{"compound": "ordered In0.5Ga0.5P0.5As0.5", "space_group": "I2_12_12_1", "system": "-0.5% axial strain in the [010] direction", "method": "PBE", "remark": "doubtful: the gap is so narrow that the bands may be inverted", "conduction-band effective mass [m₀]": 0.02}
{"compound": "AlGa2PAs2", "space_group": "P3m1", "system": "+1.5% equibiaxial strain in (11-20)", "method": "SCAN", "conduction-band effective mass [m₀]": 0.07}
{"compound": "ZrSi7C8", "space_group": "P3m1", "method": "PBE", "conduction-band effective mass [m₀]": 0.34}
{"compound": "rutile HfO2", "space_group": "P4_2/mnm", "method": "PBEsol", "conduction-band effective mass [m₀]": 0.73}
{"compound": "GaAl2BN4", "space_group": "Pmm2", "method": "rev-vdW-DF2", "conduction-band effective mass [m₀]": 0.35}
{"compound": "ordered Ca0.5Sr0.5O2", "space_group": "I422", "method": "r2SCAN", "conduction-band effective mass [m₀]": 0.77}
{"compound": "MnO2", "space_group": "P4_2nm", "system": "+0.5% axial strain in the [110] direction", "method": "PBE", "conduction-band effective mass [m₀]": 1.38}
{"compound": "GeSiO4", "space_group": "P21", "system": "+1.6% biaxial strain in the (001) plane", "method": "revPBE+D3(BJ)", "conduction-band effective mass [m₀]": 0.66}
{"compound": "Zn2Ge2AsP3", "space_group": "C2", "system": "at 1.5 GPa", "method": "SCAN", "remark": "doubtful", "conduction-band effective mass [m₀]": 0.37}
{"compound": "K2NiF4-type Ca2SiO4", "space_group": "I4/mmm", "system": "+1% biaxial strain in the (110) plane", "method": "PBEsol", "conduction-band effective mass [m₀]": 0.61}
{"compound": "PbSe", "system": "sheet, -1.2% biaxial strain in its plane", "method": "optB88-vdW", "conduction-band effective mass [m₀]": 0.12}
{"compound": "Ga7P6As", "space_group": "Imm2", "system": "+1% axial strain in the [100] direction", "method": "LDA", "remark": "doubtful", "conduction-band effective mass [m₀]": 0.08}